compound & symmetry & case & theory & remark & relative formation energy of B (most stable site = 0) under extreme Si-rich conditions, at which a native defect forms at no energy cost [eV] \\
\hline
tungsten silicide & I4/mmm, #139 & B replacing Si & r2SCAN & not checked against measurements & 0.65 \\